compound, space group, system, theory, remark, result
FePtNi₂(100) slab, #119, 7.3 Å thick film, PET-OMat-S (machine-learned potential), -, surface energy 2.28 J/m2
CaScAu₄Al₂, #166, "aluminum-site gallium, 1-in-8 replacement", r²SCAN+D3(BJ), -, substitution energy 0.24 eV
Ga₆AlSb₇, #146, "neutral aluminum-on-gallium antisite (site 2 of 2), 28-atom supercell, elemental reference states", HSE, doubtful: it includes the strain energy of another functional's geometry, formation energy -0.06 eV
anti-K2NiF4-type Ca₄Bi₂O, -, "neutral calcium-site vacancy (10-fold site), 35-atom supercell, elemental reference states", HSE, doubtful: it includes the strain energy of another functional's geometry, formation energy 4.08 eV